| Compound | Space group | Theory | Electron band mass [m_e] |
|---|---|---|---|
| VMnAl₂ | F4̄3m, no. 216 | r²SCAN+SOC | 0.51 |